First-principles data

In$_{2}$BiSbSe$_{4}$Te$_{2}$ (space group Cm)
functional: DFT (LDA)
remark: doubtful: it includes the strain energy of another functional's geometry
energy of mixing ΔE$_{mix}$ (reference states: InSbSe$_{2}$Te and InBiSe$_{2}$Te, both in space group P3m1): 0.852 meV/atom